Within AMSET (r2SCAN's bands fitted to HSE06's, with spin-orbit coupling), boron oxide-I is found to have a mobility of electrons at 300 K by AMSET of 13 cm²/(V s), a peak power factor with electrons at 300 K by AMSET of 12.4 μW/(cm K²), a Seebeck coefficient with 10¹⁹ electrons per cm³ at 300 K by AMSET of -410 μV/K, a mobility of electrons at 300 K by AMSET along the second-best axis of 14 cm²/(V s), a rate at which polar phonons scatter electrons in the pure crystal at 300 K of 52.1 per ps and a share of polar phonons in the pure crystal's scattering of electrons at 300 K of 81 %. Sn2SbTe2 in R3m, No. 160 (temperature: 300, bands: hse06, carriers: electrons, doping: 19) was studied in AMSET without the carriers' screening of phonons (r2SCAN's bands fitted to HSE06's, with spin-orbit coupling), where its mobility of electrons at 300 K by AMSET equals 1304 cm²/(V s), its mobility of electrons at 300 K by AMSET along the second-best axis equals 1793 cm²/(V s), its share of polar phonons in the pure crystal's scattering of electrons at 300 K equals 72 %, its rate at which polar phonons scatter electrons in the pure crystal at 300 K equals 10.0 per ps, its mobility with 10¹⁹ electrons per cm³ at 300 K by AMSET equals 844 cm²/(V s) and its conductivity with 10¹⁹ electrons per cm³ at 300 K by AMSET equals 1365 S/cm. Ag2ZnSiTe4 in I-4, No. 82 (temperature: 300, bands: hse06, carriers: electrons, doping: 19) was studied in AMSET without the carriers' screening of phonons (r2SCAN's bands fitted to HSE06's, with spin-orbit coupling), where its mobility of electrons at 300 K by AMSET equals 882 cm²/(V s), its mobility of electrons at 300 K by AMSET along the second-best axis equals 820 cm²/(V s), its share of polar phonons in the pure crystal's scattering of electrons at 300 K equals 94 %, its rate at which polar phonons scatter electrons in the pure crystal at 300 K equals 13.3 per ps, its mobility with 10¹⁹ electrons per cm³ at 300 K by AMSET equals 297 cm²/(V s) and its conductivity with 10¹⁹ electrons per cm³ at 300 K by AMSET equals 476 S/cm. Li3Zr4Ni4In3Pb in R3m (temperature: 300, bands: hse06, carriers: electrons, doping: 19) was studied in AMSET without the carriers' screening of phonons (r2SCAN's bands fitted to HSE06's, with spin-orbit coupling), where its mobility of electrons at 300 K by AMSET equals 123 cm²/(V s), its mobility of electrons at 300 K by AMSET along the second-best axis equals 130 cm²/(V s), its share of polar phonons in the pure crystal's scattering of electrons at 300 K equals 98 %, its rate at which polar phonons scatter electrons in the pure crystal at 300 K equals 18.6 per ps, its mobility with 10¹⁹ electrons per cm³ at 300 K by AMSET equals 82 cm²/(V s) and its conductivity with 10¹⁹ electrons per cm³ at 300 K by AMSET equals 131 S/cm.